{"formula": "orthorhombic SnTi3O8", "sg": "Cmmm", "case": "element: O", "xc": "r²SCAN", "O vacancy formation energy E_vac at the surface [eV]": 2.42}
{"formula": "rhombohedral V2Mn3Ca2Ra7O20", "sg": "R-3m", "xc": "r2SCAN+U", "O vacancy formation energy E_vac at the surface [eV]": 4.94}
{"formula": "delafossite CuYO2", "sg": "R-3m", "xc": "r²SCAN", "O vacancy formation energy E_vac at the surface [eV]": 5.19}
{"formula": "orthorhombic W3In2O12", "xc": "r²SCAN", "O vacancy formation energy E_vac at the surface [eV]": 4.32}
{"formula": "trigonal SrSiTeO6", "sg": "P312", "case": "element: O, face: (0 0 1)", "xc": "r²SCAN", "O vacancy formation energy E_vac at the surface [eV]": 1.77}
{"formula": "galaxite (Al2MnO4)", "xc": "r2SCAN+U", "O vacancy formation energy E_vac at the surface [eV]": 6.38}
{"formula": "monoclinic CdMg5O6", "sg": "C2/m", "xc": "r²SCAN", "O vacancy formation energy E_vac at the surface [eV]": 4.86}
{"formula": "orthorhombic V2MnO5", "sg": "Cmcm", "case": "element: O", "xc": "r2SCAN+U", "O vacancy formation energy E_vac at the surface [eV]": 3.44}